With rev-vdW-DF2, we obtain for the reaction CO2* → CO* + O* on Ni(111) (remark: not checked against measurements) a reaction energy with each species adsorbed separately of -1.13 eV.

With scalar-relativistic r2SCAN, we obtain for the K + Ag system (two neutral atoms in free space) (in the lowest electronic state located) an energy of the next electron configuration found above the lowest at 0.35 Å separation of 0.28 eV, an energy of the next electron configuration found above the lowest at 0.5 Å separation of 0.04 eV and an energy of the next electron configuration found above the lowest at 0.6 Å separation of 0.18 eV.

With HSE06 on r2SCAN geometries, we obtain for a Zn atom (bonded to 4 O; to 5 O without the defect; 3.00 Å from the defect) at an O vacancy holding one H (charge -1; as H on metal; the missing O was bonded to 1 In, 1 Ga and 1 Zn; nearest metals Ga at 1.8 Å, Zn at 2.0 Å, In at 2.5 Å, Zn at 3.0 Å and Zn at 3.3 Å) in In-Ga-Zn oxide (amorphous, 2:1:2 metal atomic ratio) (remark: such values missed their lab check; a learned potential made the glass; it may ionize in a larger cell; metals trap two of the electrons, and in HSE06 such forms are almost never as stable as charge +1; includes a lasting rearrangement of the glass; the sign means little, as η is near 1) a C_Q (e²qQ/h) of ⁶⁷Zn of -30.7 MHz.

Calculations on the reaction Si-CH3 + NH3 → Si-NH2 + CH4 of one molecule with one Si-CH3 bond in hydrogenated a-SiC containing 42 atom % H (Si40C44H60 supercell) (at one typical 1.88 Å bond of the attacked SiC4 unit, leaving-group C attached to 3 H and 1 Si, its other bonds at 106°, 108° and 120° to this one) with r2SCAN+rVV10 (remark: not checked against measurements; the glass is a bond-switching model) yield a reactant complex energy with respect to the isolated molecule and the empty glass of -0.04 eV.